Calculated properties

Compound  Symmetry  Functional  Band gap by QSGW with the vertex [eV]  Least direct gap by QSGW with the vertex [eV]
SrSnN2  R-3m  QSGW with the vertex  2.53  2.53